DFT results

diffusion of the interstitial C along the coincidence interface of Al3Sc(111) with two sheets of graphene (matched at 3:16 surface cells, rotated by 30°, graphene strained by 1.8% and 1.8%) was studied in rev-vdW-DF2 (remark: the same calculation in r2SCAN missed its lab check; an idealized interface), where its energy of the defect at the boundary minus that of the same defect in bulk Al3Sc equals -0.59 eV.
adsorbed CH3OH → adsorbed CH3O + adsorbed H on θ-CuAl2(101) with Al/Cu termination was studied in r2SCAN+rVV10//rev-vdW-DF2 (remark: not checked against measurements), where its energy change of the surface reaction, each species adsorbed on its own equals -0.96 eV.
Within RPBE//r2SCAN+rVV10, the reaction Ba(NMe2)* + F* + Ga(NMe2)3(g) → Ba(NMe2)2* + GaF(NMe2)2(g) at a top Ba atom (originally bonded to 7 F) on BaF2(111) facet (1.48 nm² cell) (remark: not checked against measurements) is found to have a reaction energy for uptake of the ligand of 1.74 eV.
A Ga atom (bonded to 4 O; 3.36 Å from the defect) at interstitial H (charge -1; as H on metal; nearest metals Ga at 1.7 Å, Zn at 1.7 Å, Ga at 2.4 Å, In at 2.9 Å and In at 2.9 Å) in a-InGaZnO (In:Ga:Zn = 3:2:1) was studied in r²SCAN (remark: such values missed their lab check; a learned potential made the glass; usually not the lowest form at this charge), where its C_Q(⁷¹Ga) equals 15.9 MHz and its ηQ equals 0.28.